Simulation summary

PBEsol run on Nb3GaC2 (P63/mmc), Zn substituting for Ga, 1 in 8 finished: substitutional energy = 0.6 eV
rVV10 run on rhombohedral Sb2Te3 (R-3m), Se substituting for Sb, 1 in 14 finished: substitutional energy = 1.1 eV
rVV10 run on triclinic W2TiMoTe8 (P1), point defect Bi_Mo, 1-in-4 replacement finished: substitutional energy = 1.4 eV
r2SCAN+D3(BJ)-ATM run on orthorhombic KBa2BiO5 (Immm), point defect S_O (next to 1 Bi), 1-in-20 replacement finished: substitutional energy = 1.7 eV
PBEsol run on W2C (Pbcn), V substituting for W, 1 in 16 finished: substitutional energy = -1.0 eV
PBEsol run on gamma-nickel(II) orthosilicate, point defect Se_Ni, 1-in-8 replacement finished: substitutional energy = 3.6 eV
BEEF-vdW run on CaSnF6 (Fm-3m), In substituting for Sn, 1 in 4 (remark: doubtful: it includes the strain energy of another functional's geometry) finished: substitutional energy = 3.6 eV
rev-vdW-DF2 run on hexagonal Mg3Ru2Ga3 (P-62m), point defect Pt_Ru, 1-in-6 replacement (remark: doubtful: it includes the strain energy of another functional's geometry) finished: substitutional energy = -0.9 eV
rev-vdW-DF2 run on rhombohedral Ta6Mo (R-3m), point defect Zr_Ta (next to 3 Mo and 11 Ta), 1-in-24 replacement (remark: doubtful: it includes the strain energy of another functional's geometry) finished: substitutional energy = 0.4 eV
PBEsol run on tetragonal strontium hafnate, point defect W_Hf, 1-in-6 replacement finished: substitutional energy = 5.5 eV
OFR2 run on In4P2AsSb (I-4), Se substituting for P (site 1 of 2), 1 in 10 (remark: doubtful: it includes the strain energy of another functional's geometry) finished: substitutional energy = -0.2 eV
SCAN+rVV10 run on rhombohedral Li2MgMnF6 (R3), point defect Pb_Li (site 1 of 2), 1-in-8 replacement (remark: doubtful: it includes the strain energy of another functional's geometry) finished: substitutional energy = 6.2 eV